Simulation summary

Task: estimate the HISS result for an O vacancy with added F near the interface of amorphous Al2O3 on β-Ga2O3(-201) (5.0 Å into the amorphous Al2O3 from interface 1) (remark: one site in one model; a lower structure may be missing; not checked against measurements).
Answer: binding energy (positive if bound) relative to a free F atom (Fermi level at the VBM of β-Ga2O3) 1.52 eV and binding energy (positive if bound) relative to a free F atom (Fermi level at mid-gap of β-Ga2O3) 4.19 eV

Task: estimate the r²SCAN result for an interfacial N dangling bond backed by two Ga and one Al, with F added, in Si3N4 on the polar faces of Al0.25Ga0.75N (1.0 Å from the Si3N4/N-face Al0.25Ga0.75N(000-1) interface (interface 2), on the Al0.25Ga0.75N side) (remark: one site in one model; a nearby site is lower; a lower state of another sort isn't counted; the site was built around H, so may be tight; a lower structure may be missing; the passivant doesn't stay bonded at the defect; the defect moves or rebonds away from this site; its depth differs with its charge; not checked against measurements).
Answer: binding energy (positive if bound) relative to a free F atom (Fermi level at the VBM of Al0.25Ga0.75N) 2.90 eV

Task: estimate the r²SCAN result for a V_O–F pair near the Al2O3/GaN(0001) heterointerface (interface 1, GaN (0001) (Ga face)/amorphous Al2O3, d = 4.8 Å into the Al2O3) (remark: one site in one model; not checked against measurements).
Answer: binding energy (positive if bound) relative to a free F atom (charge +1 before and after) 7.46 eV and binding energy (positive if bound) relative to a free F atom (Fermi level at the CBM of GaN) 6.22 eV

Task: estimate the r²SCAN result for an O-vacancy center plus extra F in the near-interface region of the HfSiO4/Si(001) structure (0.4 Å deep in a-HfSiO4 from interface 1 (top (001) surface of Si)) (remark: one site in one model; not checked against measurements).
Answer: binding energy (positive if bound) relative to a free F atom (Fermi level at the VBM of Si) 5.80 eV, binding energy (positive if bound) relative to a free F atom (Fermi level at mid-gap of Si) 5.42 eV and binding energy (positive if bound) relative to a free F atom (Fermi level at the CBM of Si) 5.04 eV

Q: What does HSE06 give for a dangling bond on a Ga atom bonded to three As, with F added, near the interface of HfO2 on GaAs(110) (0.9 Å from interface 1 into the GaAs, whose upper (110) face abuts HfO2) (remark: one site in one model; the site was built around H, so may be tight; a lower structure may be missing; the passivant also bonds to other atoms; not checked against measurements)?
A: The binding energy (positive if bound) relative to a free F atom (charge 0 before and after) is 5.87 eV, the binding energy (positive if bound) relative to a free F atom (Fermi level at the VBM of GaAs) is 4.84 eV, the binding energy (positive if bound) relative to a free F atom (Fermi level at mid-gap of GaAs) is 5.47 eV and the binding energy (positive if bound) relative to a free F atom (Fermi level at the CBM of GaAs) is 5.70 eV.

Q: What does r²SCAN give for a Si dangling bond (backed by one Ge, one O and one Si) with added F near the interface of SiO2 on Si0.5Ge0.5(001) strained to Si (0.7 Å into the Si0.5Ge0.5 from interface 2) (remark: one site in one model; the site was built around H, so may be tight; a lower structure may be missing; not checked against measurements)?
A: The binding energy (positive if bound) relative to a free F atom (charge 0 before and after) is 5.80 eV, the binding energy (positive if bound) relative to a free F atom (Fermi level at the VBM of Si0.5Ge0.5) is 5.80 eV, the binding energy (positive if bound) relative to a free F atom (Fermi level at mid-gap of Si0.5Ge0.5) is 5.80 eV and the binding energy (positive if bound) relative to a free F atom (Fermi level at the CBM of Si0.5Ge0.5) is 5.80 eV.

Q: What does HSE06 give for a normal near-interface Si-Si bond with F introduced at the site in model 2 of the SiO2/Si(001) stack (at a depth of 1.9 Å in the Si from interface 1) (remark: one site in one model; not checked against measurements)?
A: The binding energy (positive if bound) relative to a free F atom (charge +1 before and after) is 6.01 eV, the binding energy (positive if bound) relative to a free F atom (charge 0 before and after) is 3.61 eV, the binding energy (positive if bound) relative to a free F atom (Fermi level at the VBM of Si) is 4.67 eV and the binding energy (positive if bound) relative to a free F atom (Fermi level at mid-gap of Si) is 4.11 eV.

Q: What does HSE06 give for F-decorated O vacancy near the interface of amorphous ZrO2 on amorphous Al2O3 (0.6 Å deep in a-ZrO2, measured from interface 1) (remark: one site in one model; a lower structure may be missing; not checked against measurements)?
A: The binding energy (positive if bound) relative to a free F atom (Fermi level at the VBM of amorphous ZrO2) is 2.19 eV and the binding energy (positive if bound) relative to a free F atom (Fermi level at mid-gap of amorphous ZrO2) is 4.72 eV.

Task: estimate the r²SCAN result for N_O-F complex near the a-SiO2/a-InGaZnO4 interface (3.0 Å deep in a-InGaZnO4, measured from interface 1) (remark: one site in one model; includes a wider rearrangement of the stack; not checked against measurements).
Answer: binding energy (positive if bound) relative to a free F atom (charge 0 before and after) 3.34 eV

Q: What does HISS give for a V_O–F pair near the amorphous Al2O3/1L WSe2 heterointerface (1.7 Å deep in a-Al2O3, measured from interface 1) (remark: one site in one model; includes a wider rearrangement of the stack; not checked against measurements)?
A: The binding energy (positive if bound) relative to a free F atom (Fermi level at the CBM of monolayer WSe2) is 5.26 eV.

Task: estimate the r²SCAN result for (V_O + F) near the interface of polar-oriented Al0.25Ga0.75N with overlying SiO2 (1.0 Å into a-SiO2 from interface 1, where SiO2 meets the metal-polar (0001) face of Al0.25Ga0.75N) (remark: one site in one model; includes a wider rearrangement of the stack; not checked against measurements).
Answer: binding energy (positive if bound) relative to a free F atom (Fermi level at the VBM of Al0.25Ga0.75N) 5.36 eV and binding energy (positive if bound) relative to a free F atom (Fermi level at mid-gap of Al0.25Ga0.75N) 6.81 eV

Q: What does HSE06 give for a •N≡Ga3 dangling bond with an added F, near the interface of SiO2 on polar-face GaN (1.1 Å from the SiO2/N-face GaN(000-1) interface (interface 2), on the GaN side) (remark: one site in one model; the site was built around H, so may be tight; a lower structure may be missing; not checked against measurements)?
A: The binding energy (positive if bound) relative to a free F atom (charge 0 before and after) is 2.22 eV, the binding energy (positive if bound) relative to a free F atom (Fermi level at the VBM of GaN) is 2.22 eV and the binding energy (positive if bound) relative to a free F atom (Fermi level at mid-gap of GaN) is 2.22 eV.

Task: estimate the HISS result for a Ge dangling bond (backed by two Ge and one Si) with added F near the interface of SiO2 on relaxed Si0.25Ge0.75(001) (at a depth of 0.5 Å in the Si0.25Ge0.75 from interface 2) (remark: one site in one model; the site was built around H, so may be tight; a lower structure may be missing; not checked against measurements).
Answer: binding energy (positive if bound) relative to a free F atom (charge 0 before and after) 4.90 eV, binding energy (positive if bound) relative to a free F atom (Fermi level at the VBM of Si0.25Ge0.75) 4.90 eV, binding energy (positive if bound) relative to a free F atom (Fermi level at mid-gap of Si0.25Ge0.75) 4.64 eV and binding energy (positive if bound) relative to a free F atom (Fermi level at the CBM of Si0.25Ge0.75) 4.09 eV

Task: estimate the r²SCAN result for a Ge dangling bond (backed by three Ge) with added F near the interface of GeO2 on Ge(001) (model 2) (at a depth of 0.0 Å in the Ge from interface 2) (remark: one site in one model; the site was built around H, so may be tight; a lower structure may be missing; not checked against measurements).
Answer: binding energy (positive if bound) relative to a free F atom (charge 0 before and after) 4.42 eV, binding energy (positive if bound) relative to a free F atom (Fermi level at the VBM of Ge) 4.25 eV, binding energy (positive if bound) relative to a free F atom (Fermi level at mid-gap of Ge) 4.12 eV and binding energy (positive if bound) relative to a free F atom (Fermi level at the CBM of Ge) 3.99 eV

Q: What does r²SCAN give for a regular Si-Si bond with added F near the interface of Si4O5N2 on Si(001) (0.1 Å into the amorphous Si4O5N2 from interface 2) (remark: one site in one model; a lower state of another sort isn't counted; the defect moves or rebonds away from this site; includes a wider rearrangement of the stack; its depth differs with its charge; not checked against measurements)?
A: The binding energy (positive if bound) relative to a free F atom (Fermi level at the CBM of Si) is 4.26 eV.